Simulation summary

Compound, Case, Method, Total intrinsic atomic orbital charge on the outer waters [e]
aqueous [Hf(C3H2O4)2(OH)(H2O)2]⁻, "pentagonal bipyramidal, singlet, ligand bound by 4 carboxyl O; ligand, in any protonation state: malonate", ωB97M-V/SMD//B3LYP-D4 with 12 explicit outer waters, -0.18
[Hf(C2H4NO2)(C2H5NO2)(OH)(H2O)3]2+ in water, "pentagonal bipyramidal, singlet, ligand bound by 1 amine N and 2 carboxyl O, protonated at amine N; ligand, in any protonation state: glycinate", ωB97M-V/SMD//B3LYP-D4 with 12 explicit outer waters, 0.45
aqueous [Cd(H3SiO4)(OH)(H2O)4], "octahedral, singlet, ligand bound by 1 O, protonated at O ×3; ligand, in any protonation state: silicate", ωB97M-V/SMD//B3LYP-D4 with 12 explicit outer waters, 0.04